DFT results

When gaseous GeCl2I⁻ (singlet, anion of: dichloroiodogermyl radical) is calculated with ωB97X-D3(BJ), the zero-point energy is 0.074 eV. We ran ωB97X-D3(BJ) on gaseous RhMe(CO)4⁻ (doublet, anion of: tetracarbonyl(methyl)rhodium) (remark: the ion is at best metastable) and found that its zero-point energy is 1.787 eV. When gaseous AsCl (name: arsenic monochloride) is calculated with ωB97X-D3(BJ), the zero-point energy is 0.028 eV and the harmonic wavenumber is 444 cm-1. We ran ωB97X-D3(BJ) on gaseous ReOF5⁻ (doublet, anion of: pentafluorooxorhenium) and found that its zero-point energy is 0.392 eV, its lowest harmonic wavenumber is 156 cm-1 and its highest harmonic wavenumber is 1086 cm-1.